Simulation summary

crystal	symmetry	case	theory	remark	result
aqueous-phase [Ga(C2H6O7P2)(OH)(H2O)3]	-	octahedral, singlet, ligand bound by 2 phosphoryl O, protonated at alcohol O and phosphoryl O ×2; ligand, in any protonation state: 1-hydroxyethane-1,1-diphosphonate	ωB97M-V/SMD//B3LYP-D4 with no outer waters	-	highest occupied molecular orbital (HOMO) energy -9.848 eV; LUMO level (possibly a diffuse orbital) 0.447 eV; ΔG_solv (implicit solvent) -308.9 kJ mol⁻¹; electric dipole moment (μ) 23.14 D
H_i defect in amorphous In-Ga-Zn oxide, cation ratio In:Ga:Zn = 1:2:1	-	N = 171 atoms, sample 6	DFT-HSE06	a learned potential made the glass; the activation energy is too high, to judge by measurements	long-range migration barrier from the lowest-energy site, charge state +1 1.32 eV
4H-SiC	-	copper atom occupying a silicon lattice site, Si_h site, net magnetic moment 2 μB when the charge is -1 and 1 μB when it is -2	DFT-HSE06	-	ε(−1/−2) − Ev 1.86 eV; Ec − ε(−1/−2) 1.28 eV
amorphous Ga-Zn oxide (Ga:Zn = 1:5)	-	O atom (neighbours Ga at 1.87 Å (which has 4 O), Zn at 1.90 Å (3 O), Zn at 2.01 Å (5 O), Zn at 2.20 Å (5 O); 3.04 Å from the defect) at an O vacancy (charge +1; the missing O was bonded to 4 Zn; nearest metals Zn at 1.8 Å, Zn at 1.9 Å, Zn at 2.0 Å, Zn at 2.4 Å and Zn at 3.1 Å)	LAK on r2SCAN geometries	not checked against measurements; a learned potential made the glass; this form is never the stable one in HSE06	¹⁷O a_iso -36.1 MHz; smallest-magnitude ¹⁷O A-tensor principal component -26.1 MHz; ¹⁷O hyperfine tensor eigenvalue of second-largest magnitude -26.4 MHz; ¹⁷O HFC tensor principal value of greatest magnitude -55.8 MHz
gaseous RuH2(PF3)4	-	name: dihydridotetrakis(trifluorophosphine)ruthenium	PBE0-D3(BJ)//ωB97X-D3(BJ)	not checked against measurements	ionisation energy (vertical) 10.28 eV; adiabatic ionisation potential (AIP) 8.90 eV; EA (adiabatic) 0.78 eV; vertical electron detachment energy of the anion 3.65 eV
hcp Os(0001)/fcc Ir(111) interface	-	layers bottom-up, max. strain 0.4%, close-packed directions parallel	PBEsol + Landauer transport	the same calculation in r2SCAN missed its lab check; an idealized interface	RA product 0.324 fΩ m²; mean probability of electron backscattering into the lower Os for incidence from that side 25.3 %; ⟨R⟩ for electrons impinging from the top Ir lead 43.4 %; conductance per area from the Landauer formula 1.059 ×10¹⁵ S/m²
beta-Ga2O3	-	cobalt atom occupying a gallium lattice site, most favourable atomic arrangement for each defect charge	DFT-HSE06	the spin is unsure; the supercell may bias an open shell's anisotropy; a doubtful electronic state; not checked against measurements	Fermi level above EV at which the stable charge state changes between +1 and 0, for a hydrostatic volume change of -1.5% 0.961 eV; Fermi level above EV at which the stable charge state changes between +1 and 0, for a hydrostatic volume change of +1.5% 0.924 eV; (+1/0) charge transition level above the VBM at -2% biaxial strain in the (001) plane 0.984 eV; (+1/0) charge transition level above the VBM at +2% biaxial strain in the (001) plane 0.804 eV; (+1/0) charge transition level above the VBM at -1% strain under uniaxial stress along [100] 0.964 eV; (+1/0) charge transition level above the VBM at +1% strain under uniaxial stress along [100] 0.921 eV
substrate-free Hf0.5Zr0.5O2 film 6 cation layers thick, cut parallel to the (001) plane of the monoclinic P21/c crystal	-	2×1 slab model, Hf and Zr on alternating atomic planes, nothing adsorbed	r2SCAN+rVV10	the same calculation in HSE06 missed its lab check; the k-mesh can miss a band edge	ionization energy from the bulk VBM at the surface with the higher vacuum level 8.27 eV; ionisation energy I from bulk Ev at the face with lower E_vac 7.79 eV
first transition state in the aqueous oxidation of the Ge-Si bond of GeH3-SiH3 (a cluster model of SiGe) by H2O2	-	3 further explicit waters, etchant at 1 mol/L, multistep oxidation; at this point: Si-O forms and 2 H transfers	B3LYP-D4/C-PCM	-	Ge–Si(leaving group) distance 2.407 Å; magnitude of the imaginary wavenumber 398 1/cm
amorphous Al2O3 with 7.2 OH per nm²	-	reaction O-H* + MoCl5 → O-MoCl4* + HCl at a full inhibitor layer of hexafluoroacetylacetone (enol) (bound by Hhfac + OH* → C5HO2F6* + H2O; 2.7 per nm²), less one molecule per cell,, 1.11 nm² cell, gas at 10 Pa	transition-state theory on rev-vdW-DF2//r2SCAN+rVV10	not checked against measurements; one patch of a glass that a learned potential made; the slab has a lower form; with estimated vibrations	Arrhenius activation energy Ea with the adsorbed state as initial state, T = 400 °C 0.62 eV; log10(k/s⁻¹) from the adsorbed state at 400 °C 8.5; log10 of the reactive sticking probability at 400 °C -6.8
the gas-phase ion-pair formation e⁻ + OsS → Os⁺ + S⁻ + e⁻	-	-	ωB97M-V//ωB97X-D3(BJ)	not checked against measurements; includes a large, rough spin-orbit shift	0 K thermochemical threshold energy 10.28 eV
displacement of H2O from [Co(H2O)6]³⁺ by C3H4N2 to form [Co(C3H4N2)(H2O)5]³⁺ in aqueous solution	-	ligand, in any protonation state: pyrazole	r2SCAN-D4/SMD//B3LYP-D4 with 12 explicit outer waters	the same calculation in ωB97M-V/SMD missed its lab check; the method's mean absolute error on like measurements is 1.9 log units	log stability constant (log₁₀ K) at 25 °C 6.2
bare W(110)	-	reaction Hf(MeCp)2Me(OMe) → C14H19HfO* + H* (by C-H scission; Hf(MeCp)2Me(OMe) = methoxo(methyl)bis(methylcyclopentadienyl)hafnium) at a full inhibitor layer of bis(dimethylamino)dimethylsilane (bound by SiMe2(NMe2)2 → SiC4H12N* + C2H6N*; 1.3 per nm²), 1.48 nm² cell, gas at 10 Pa	transition-state theory on r2SCAN+rVV10	not checked against measurements; the inhibitors move aside, over an unknown barrier; with estimated vibrations	Arrhenius activation energy Ea with the adsorbed state as initial state, T = 250 °C 1.03 eV; log10 of the pre-exponential factor for the reaction from the adsorbed state in s⁻¹ at 250 °C 10.7; log10(k/s⁻¹) from the adsorbed state at 250 °C 0.8; log10 of the backward rate constant (s⁻¹) at 250 °C 2.7; log10 of the reactive sticking probability at 250 °C -11.4
GaCl3 on the 0.25 ML hcp-O (2×2) precovered Ru(0001) surface	-	coverage 0.99 per nm², reacted: split into GaCl (on Ru) and 2 × Cl (on Ru), 2 Ga-Cl bonds opened	vdW-DF2	not checked against measurements; counts from the monomer, though the vapour can be largely dimers; other products may be lower	adsorption energy of the reacted state relative to the gas-phase molecule (negative if exothermic) -1.66 eV
phosphosilicate glass with one P to eight Si (modelled as Si32P4O74)	-	reaction P=O + HF → P(F)-OH of one molecule with one P=O bond, at one 1.45 Å bond picked as typical, with the attacked P bonded to O at 1.45, O at 1.55, O at 1.55 and O at 1.59 Å, and the double bond's O to 1 P, with the molecule beside it, before it reacts	r2SCAN+rVV10	the glass is a bond-switching model	distance from the attacked P to the double bond's O 1.45 Å; d(P–F) between the attacked atom and the F from the molecule 3.58 Å; distance between the F of the molecule and the transferred H 0.97 Å; distance from the double bond's O to the transferred H 4.45 Å
surface reaction between Al(CH3)3* and MoO2Cl2* giving Al(CH3)3Cl* and MoO2Cl* on molybdenum (111)	-	-	rev-vdW-DF2	this method puts whole depositions too far uphill	reaction energy with each species adsorbed separately 0.96 eV
amorphous ternary oxide containing indium and gallium in a mole ratio of 1 to 1	-	O atom (bonded to 3 In; 3.30 Å from the defect) at interstitial H (charge -1; as H on metal; nearest metals In at 1.7 Å, In at 2.0 Å, Ga at 3.2 Å, Ga at 3.5 Å and In at 3.5 Å)	DFT-r2SCAN	such values missed their lab check; a learned potential made the glass; usually not the lowest form at this charge; includes a lasting rearrangement of the glass	¹⁷O quadrupole coupling C_Q (eQV_zz/h) 4.29 MHz; quadrupolar asymmetry parameter ηQ 0.24
one W atom on free-standing monolayer h-BN with a single B vacancy, at 6% biaxial tension	-	-	rev-vdW-DF2 on r2SCAN+rVV10 geometries	not checked against measurements; assumes that the spin changes freely; leaving the opening costs more	energy barrier for passing through the monolayer from the landing site 0.15 eV
α-cristobalite SiO2(101) with OSiMe3 and OH coverages of 2.4 and 2.4 nm⁻²	-	C atom (in a molecule with no bond to the surface; bonded to H and 2 C; one of 5 alike) of intact adsorbed aniline, areal coverage of 0.61 per square nanometer	r2SCAN ΔSCF on r2SCAN+rVV10 geometries	not checked against measurements; one of several forms of this termination	core-level C 1s binding-energy shift (relative to C bonded to H and 2 C in gaseous aniline, 1.39 and 1.40 Å from its heavy neighbours) -0.76 eV; initial-state part of the C 1s shift (relative to C bonded to H and 2 C in gaseous aniline, 1.39 and 1.40 Å from its heavy neighbours) 0.04 eV; final-state (screening) part of the C 1s shift (relative to C bonded to H and 2 C in gaseous aniline, 1.39 and 1.40 Å from its heavy neighbours) -0.80 eV
Al3Cu2	P-3m1, No. 164	grain-boundary-free, perfectly rough surfaces (p = 0), orientationally averaged	RPBE + a Boltzmann size-effect model	not checked against measurements; its bulk resistivity comes from a calculation that missed its lab check	thin-film resistivity at 295 K and 5 nm thickness 20.6 micro-ohm cm; thin-film resistivity at 295 K and 10 nm thickness 15.0 micro-ohm cm; thin-film resistivity at 295 K and 20 nm thickness 11.8 micro-ohm cm; thin-film resistivity at 295 K and 50 nm thickness 9.89 micro-ohm cm
gaseous RhI2	-	name: rhodium diiodide	B2GP-PLYP-D3(BJ)//ωB97X-D3(BJ)	a ground state's spin is unsure	electronic energy of the S = 1/2 state relative to the S = 3/2 state -0.07 eV
amorphous indium gallium zinc oxide with an atomic ratio of In:Ga:Zn = 3:1:2	-	Zn atom (bonded to 4 O; 3.62 Å from the defect) at an O vacancy (charge +2; the missing O was bonded to 3 In and 1 Zn; nearest metals In at 2.4 Å, In at 2.5 Å, In at 2.6 Å, Zn at 2.8 Å and In at 3.5 Å)	LAK on r2SCAN geometries	such values missed their lab check; a learned potential made the glass; the sign means little, as η is near 1	electric quadrupole interaction constant C_Q(⁶⁷Zn) -15.8 MHz
zinc-blende GaAs	F-43m, No. 216	interstitial iridium, total magnetic moment 1 μB for q = 0 and 0 μB for q = -1	DFT-HSE06	such values missed their lab check	relaxation energy in charge state 0, from the equilibrium geometry of charge state -1 0.20 eV; Huang–Rhys factor on the q = 0 potential energy surface, starting from the q = -1 structure 19; effective harmonic phonon energy of the q = 0 potential energy curve in the 0/-1 configuration coordinate diagram 10 meV; relaxation energy in charge state -1, from the equilibrium geometry of charge state 0 0.28 eV; Huang–Rhys factor on the q = -1 potential energy surface, starting from the q = 0 structure 24; effective harmonic phonon energy of the q = -1 potential energy curve in the 0/-1 configuration coordinate diagram 11 meV
zinc-blende InP	F-43m, No. 216	antimony atom occupying a phosphorus lattice site, neutral, defect concentration 1 × 10²⁰ cm⁻³	r2SCAN + T-matrix and Boltzmann transport	this method missed its lab check	average phonon-defect scattering rate at 0.5 THz 0.042 ns⁻¹; average phonon-defect scattering rate at 1 THz 1.5 ns⁻¹; average phonon-defect scattering rate at 1.5 THz 64 ns⁻¹; average phonon-defect scattering rate at 2 THz 39 ns⁻¹; average phonon-defect scattering rate at 3 THz 25 ns⁻¹
single Nb atom on suspended single-layer 1H-MoS2 with one V_S in the top face	-	as adsorbed, incident from above	r2SCAN+rVV10	this method missed its lab check	height above the mid-plane of the sheet 1.99 Å
Cd + La system (two neutral atoms in free space)	-	positive sign corresponds to δ+ on La, lowest electronic state obtained	scalar-relativistic r2SCAN	-	μ at 2.4 Å separation 2.36 D; μ at 2.6 Å separation 1.35 D; μ at 2.8 Å separation 1.24 D; μ at 3 Å separation 1.26 D
zinc blende GaN with Dy on 8.33% of the cation sites	-	stress-free, one quasi-random Ga44Dy4N48 cell	DFT-r2SCAN	not checked against measurements	cell parameter a 4.562 Å
the aqueous equilibrium [SbF(OH)2(H2O)] + HF ⇌ [SbF2(OH)(H2O)2]	-	-	DLPNO-CCSD(T)/CBS//B3LYP-D4 plus ωB97M-V/SMD solvation with no outer waters	not checked against measurements, and ωB97M-V/SMD's mean absolute error on binding constants is 8.1 log units	decimal logarithm of the equilibrium constant K at 25 °C 2.7
c-Si	-	interstitial ruthenium, charge 0, spin 1, about Td symmetry, nucleus: Si with 4 Si at 2.33 to 2.35 Å, 4.79 Å from the atom with the most spin, mean of 4 alike	DD-PBE0 on HSE06 geometries	-	∫(ρ↑ − ρ↓) dV over the atom's Voronoi cell 0.004 electrons
GaN	P63mc	wurtzite structure, in uniaxial strain normal to (0001), lateral lattice held	HSE06 on r2SCAN geometries	on a coarse k-mesh that may miss the band edges	band-gap energy at the highest point of the r2SCAN stress–strain curve 1.74 eV
CHCH2CH2C on the (111) surface of iridium	-	-	r2SCAN+rVV10//rev-vdW-DF2	the same calculation in rev-vdW-DF2 missed its lab check	formation energy with CH4(g) and H2(g) as reference states 2.99 eV
pristine TiN(100)	-	reaction [C4H9S]* + Mo(NMe2)4 → NMe2* + [C4H9S]Mo(NMe2)3 (Mo(NMe2)4 = tetrakis(dimethylamido)molybdenum) at a full inhibitor layer of butanethiol (bound by BuSH → C4H9S* + ½ H2; 5.6 per nm²), surface cell area 1.78 nm², p = 10 Pa	transition-state theory on rev-vdW-DF2//r2SCAN+rVV10	not checked against measurements; from a constrained structure, not a true saddle; its electronic state is in doubt; the reference layer relaxed to a lower form; with estimated vibrations	log10(k/s⁻¹) from the adsorbed state at 250 °C -64.8